Calculated properties

According to DFT-PBEsol, AgCuZn2 (space group Pmmn, orthorhombic) (keeping the PdCuZn2 lattice) has a calculated band-gap energy of 0.00 eV.
At the DFT-HSE06 level, La2NiZn (space group Amm2) (+1.5% biaxial strain in the (001) plane) shows a calculated band-gap energy of 0.00 eV.
At the DFT-HSE06 level, NaMgAs (space group P4/nmm, tetragonal) shows a calculated band-gap energy of 1.78 eV.
At the DFT-HSE06 level, InAl4Sb5 (space group I-4, tetragonal) shows a calculated band-gap energy of 1.72 eV.
According to B3PW91, calcium disulfide (space group Immm, orthorhombic) (keeping the BaS2 lattice) has a calculated band-gap energy of 2.19 eV.
At the MN15-L level, KNaZn2As2 (space group P-3m1, trigonal) shows a calculated band-gap energy of 1.00 eV.
According to r2SCAN0, half-Heusler HfPtPb (space group F-43m, cubic) has a calculated band-gap energy of 1.79 eV.
According to DFT-HSE06, rock-salt yttrium arsenide has a calculated band-gap energy of 0.00 eV.
At the DFT-PBEsol level, rock-salt GaN (space group Fm-3m) (+3% biaxial strain in the (110) plane) shows a calculated band-gap energy of 0.00 eV. In experiments on unstrained GaN (hexagonal, P63mc), the band gap is 3.44 eV (298 K).
At the DFT-HSE06 level, Ta4CuAu2 (space group Cmmm, orthorhombic) shows a calculated band-gap energy of 0.00 eV.
At the MS2 level, Ag2B2SeTe3 (space group C2, monoclinic) (+3% biaxial (001) strain at constant perpendicular cell length) shows a calculated band-gap energy of 1.31 eV.
At the DFT (LDA) level, Ge4F4I3Br (space group Cm, monoclinic) shows a calculated band-gap energy of 2.28 eV.
At the vdW-DF3-opt1 level, rocksaline MgMoN2 (+1.5% biaxial strain parallel to (10-10)) shows a calculated band-gap energy of 0.81 eV.
According to optB86b-vdW, Cd2PtO4 (space group Pbam, orthorhombic) has a calculated band-gap energy of 0.47 eV.
At the DFT-PBEsol level, Cd3S2Se (space group Immm, orthorhombic) (at 1.5 GPa) shows a calculated band-gap energy of 0.00 eV.
At the QSGW level, Sr2CaO3 (space group P-3m1, trigonal) (-1% biaxial strain parallel to (0001)) shows a calculated band-gap energy of 6.67 eV.
According to DFT-HSE06, Hf2PdAg (space group P4/mmm, tetragonal) has a calculated band-gap energy of 0.00 eV.
At the evGW@r2SCAN level, Cd2Hg2ZnTe5 (space group R3m, rhombohedral) shows a calculated band-gap energy of 0.93 eV.
According to optB86b-vdW, cobalt aluminide (space group P6/mmm, hexagonal) has a calculated band-gap energy of 0.00 eV. When CoAl (Pm-3m) is measured, the band gap is 0 eV (metallic, no gap).
At the DFT-r2SCAN level, copper carbodiimide (space group Cmcm, orthorhombic) (remark: doubtful: the cells may be in different spin or electronic states, so their differences needn't come from the stated change) shows a calculated band-gap energy of 0.00 eV.
At the DFT-PBEsol level, wolframite-type indium vanadate (space group P2/c, monoclinic) (-1.5% biaxial strain parallel to (001)) shows a calculated band-gap energy of 1.65 eV.
At the WC level, AlGa (space group P-6m2, hexagonal) shows a calculated band-gap energy of 0.00 eV.
At the DD-r2SCANH level, Ba3In4O9 (space group R-3, rhombohedral) shows a calculated band-gap energy of 4.05 eV.
At the HSEsol level, Mg2La2Pd (space group I4/mmm, tetragonal) (+1.5% biaxial strain parallel to (001)) shows a calculated band-gap energy of 0.00 eV.
According to HISS+SOC, Si4Ge3Sn (space group Pm, monoclinic) has a calculated band-gap energy of 0.61 eV.
According to AK13, ScSeCl (space group Pmmn, orthorhombic) has a calculated band-gap energy of 2.14 eV.
At the mBEEF level, Ba2Au2Sn (space group Immm, orthorhombic) (-3% biaxial strain parallel to (100)) shows a calculated band-gap energy of 0.00 eV.
At the DFT-HSE06 level, Zr8Sn3Ge (space group I4mm, tetragonal) shows a calculated band-gap energy of 0.00 eV.
According to DFT-HSE06, RbMgInCl6 (space group P312) has a calculated band-gap energy of 5.31 eV.
At the HISS+SOC level, Sr2ScPO6 (space group I4/mmm, tetragonal) (keeping the Sr2ScSbO6 lattice) shows a calculated band-gap energy of 5.70 eV.
At the DFT-r2SCAN level, RuIr3 (space group Pmmm) shows a calculated band-gap energy of 0.00 eV.
According to optB88-vdW, SnGe5Pb2 (space group R3m, rhombohedral) has a calculated band-gap energy of 0.00 eV.